According to vdW-DF-cx, a neutral S vacancy (V_S) (site 2 of 4) in W3MoS8 (Imm2, no. 44) (supercell size: 24 atoms, reference: pure elements) (remark: doubtful: it includes the strain energy of another functional's geometry) has a defect formation enthalpy ΔHf of 3.63 eV.